Computed values

A Mg–vacancy defect pair (MgIn–VP) in InP (indium phosphide) (charge +1, spin 1/2, about C3v symmetry, nucleus: In with 4 P at 2.55 to 2.59 Å, 4.03 Å from the atom with the most spin, mean of 3 alike) was studied in DD-PBE0 on HSE06 geometries (remark: this charge is never the stable one), where its net spin on the atom (in its Voronoi cell) equals 0.006 electrons. the reaction H2* → 2 H* on Al-terminated Al3Ta(110) precovered with 10.0 C per nm² (supercell area of 1.4 nm²) was studied in rev-vdW-DF2 (remark: the surface itself rearranges; counts from the reactant's rearranged layer; may include a further rebuilding of the surface; a lower path may have been missed), where its H-H distance in the transition state (breaking bond) equals 0.88 Å, its magnitude of the transition state's imaginary frequency (rigid slab) equals 360 cm-1 and its zero-point correction to the forward barrier equals 0.01 eV. Within HSE, a B–Ca defect pair (BGa–CaGa) in GaN (gallium nitride) (charge-state-specific ground-state geometry) (remark: not checked against measurements) is found to have a lowest principal value of the elastic dipole (positive if it expands the crystal) (charge 0) of 1.4 eV, a middle principal value of the elastic dipole (positive if it expands the crystal) (charge 0) of 1.8 eV and a highest principal value of the elastic dipole (positive if it expands the crystal) (charge 0) of 15.7 eV. Within r²SCAN, V_N near the Al2O3/Al0.25Ga0.75N(0001) interface (in Al0.25Ga0.75N, 6.1 Å from interface 2 (Al0.25Ga0.75N (000-1), N face, against Al2O3), 1 Al + 3 Ga neighbours) (remark: one site in one model; a metastable level in HSE06; the same calculation in HSE06 missed its lab check) is found to have a transition level above valence band of Al0.25Ga0.75N (+3/+2) of 0.16 eV and a transition level above valence band of Al0.25Ga0.75N (+2/+1) of 0.05 eV. Within rev-vdW-DF2//r2SCAN+rVV10, the removal of one surface atom as HfCl4(g) on initially bare amorphous HfO2, after adsorbing 7.5 HCl per nm² (1.20 nm² cell) (remark: not checked against measurements; a rebuilt layer, which a real surface needn't reach; an upper bound; one patch of a glass that a learned potential made) is found to have a removal energy (at the easiest site found, with any ligands taken from the surface) of 1.78 eV. Within r²SCAN, interfacial H at coincident Cu(111)/w-AlN(0001) (Al-terminated) (areal solute density 1/0.72 nm⁻², commensurate 13:9 surface cells, θ = 13.9°, ε(AlN) = -2.2%, -2.2%) (remark: this method missed its lab check; an idealized interface, with no sites tried inside the AlN; the conductor would break within itself first; includes a transfer of charge that parted faces wouldn't have) is found to have a Rice-Wang change in the work of separation per solute atom (negative if embrittling) (solute on the AlN fracture surface) of -1.19 eV and a change in the work of separation per area (solute on the AlN fracture surface) of -0.26 J/m². thermal ALD of Mo2N on Mo/N-terminated β-Mo2N(001) from MoF5, then H2, then NH3 (doses: 10 Pa for 2 s then 100 Pa for 10 s then 100 Pa for 10 s, with 5 s purges) was studied in a mean-field microkinetic model on r2SCAN+rVV10//rev-vdW-DF2 (worse than guessing on published processes) (remark: this model missed its lab check; the model lacks some of a nitride's states, so a lack of growth may be false; growth from the precursor alone may be false; saturation is unsure, as dense layers rebuild the surface; self-limited growth, off the film's composition), where its net Mo growth per cycle (400 °C) equals 0.16 atoms/nm² and its net N growth per cycle (400 °C) equals 0.16 atoms/nm². Within r²SCAN, AlN in the flat-layer P6_3/mmc-type hexagonal structure (planarity imposed), with Be on 4.17% and Sn on 4.17% of cation sites (zero stress, one Al44Be2Sn2N48 special quasirandom structure (SQS)) (remark: not checked against measurements) is found to have an energy relative to the wurtzite phase of 254.5 meV per formula unit.